DFT results

formula  space group  case  functional  remark  result
α-cristobalite SiO2(101) with 4.9 single silanols per nm²  -  band of the rock of CH3 bonded to N (mixed with the bend of OH bonded to Si; umbrella of CH3 bonded to Si; the highest in wavenumber of 4 such; one mode per cell) at the reacting site after the step O-H* + SiMe2(NMe2)2 → O-SiMe2(NMe2)* + HNMe2, 1.6 nm² cell  DFT-PBEsol  such values missed their lab check in r2SCAN+rVV10; the product may have lower forms  harmonic wavenumber 1234 cm-1
c-silicon  -  C–Te defect pair (CSi–TeSi), charge 0, C3v symmetry, local vibrational mode: the only one, 2-fold degenerate  HSE06 at r²SCAN's lattice  -  harmonic wavenumber (64-site cell, one k-point) 814 cm-1
monoclinic hafnium oxide  P2_1/c  Si–Ta defect pair (SiHf–TaHf), charge +1, C1 symmetry, local vibrational mode: the 2nd highest of 2, mainly a stretch of O-Si  DFT (r2SCAN)  its lab check passed, but had no case like this; may lie within the host's longitudinal optical band  harmonic wavenumber 865 cm-1; harmonic wavenumber (³⁰Si in place of ²⁸Si at the defect's Si) 858 cm-1; harmonic wavenumber (¹⁸O in place of ¹⁶O at an O 1.66 Å from the defect's Si) 838 cm-1
beta-silicon nitride  -  C–C defect pair (CN–CSi), charge -3, C1 symmetry, local vibrational mode: the highest of 2 found about its light atoms, mainly a stretch of C-C  HSE06 at r²SCAN's lattice  further local modes may be missing  harmonic wavenumber 1492 cm-1